* titanium molybdenum silicide Ti$_{4}$MoSi$_{3}$ (Cmmm, No. 65), neutral H in an interstitial position, 32-site supercell, all Δμ = 0 relative to the elemental phases: PBEsol E$_{f}$ -0.5 eV
* Mg-La-In compound MgLa$_{12}$In$_{3}$ (P4/mmm, No. 123), neutral La vacancy (site 1 of 5), 32-site supercell, all Δμ = 0 relative to the elemental phases: PBEsol E$_{f}$ 1.1 eV
* Ga$_{3}$B$_{5}$N$_{4}$As$_{4}$ (Cm, No. 8), neutral Ga-on-As antisite (site 3 of 4), 32-site supercell, all Δμ = 0 relative to the elemental phases: PET-OMat-S (machine-learned potential) E$_{f}$ 0.7 eV
* Nb-Au compound Nb$_{13}$Au$_{3}$ (Pmmm, No. 47), neutral Nb vacancy (site 4 of 6), 32-site supercell, μ_Nb at the Nb-rich limit: PET-OMat-S (machine-learned potential) E$_{f}$ 2.6 eV
* MnCr$_{2}$GeSe$_{6}$ (R3, No. 146), neutral Cr vacancy (site 1 of 2), 30-site supercell, all Δμ = 0 relative to the elemental phases: HSE06 (remark: doubtful: it includes the strain energy of another functional's geometry) E$_{f}$ 3.5 eV
* Mn-Pt-Cu compound MnPt$_{2}$Cu$_{5}$ (Pbam, No. 55), neutral Pt vacancy, 32-site supercell, all Δμ = 0 relative to the elemental phases: r²SCAN+rVV10 (remark: doubtful: it includes the strain energy of another functional's geometry) E$_{f}$ 2.5 eV
* cadmium zinc selenide CdZn$_{2}$Se$_{3}$, neutral Zn-on-Cd antisite in a sheet, 36-site supercell, all Δμ = 0 relative to the elemental phases: PET-OMat-S (machine-learned potential) E$_{f}$ -0.3 eV
* Sc3ZnAl3Ge2 (P31m), neutral Al interstitial, 27-atom cell, from the pure elements: r2SCAN E$_{f}$ 3.8 eV
* Ba-Pd-Ga-Sn compound Ba$_{2}$Pd$_{3}$Ga$_{4}$Sn (C222, No. 21), neutral Pd vacancy (5-fold site), 30-site supercell, all Δμ = 0 relative to the elemental phases: MACE-MPA-0 (machine-learned potential) E$_{f}$ 1.7 eV
* Pt-Cu-Al compound Pt$_{4}$CuAl$_{7}$ (R3m, No. 160), neutral Pt vacancy (site 3 of 4), 48-site supercell, all Δμ = 0 relative to the elemental phases: AM05 (remark: doubtful: it includes the strain energy of another functional's geometry) E$_{f}$ 3.3 eV
* Co-Ni-Ag-Cu compound Co$_{5}$NiAgCu (P2, No. 3), neutral Ag vacancy, 32-site supercell, all Δμ = 0 relative to the elemental phases: r2SCAN E$_{f}$ 0.5 eV
* PtPd6Cu (Fm-3m), neutral Pd vacancy, 32-atom cell, from the pure elements: PBEsol (remark: doubtful) E$_{f}$ 1.4 eV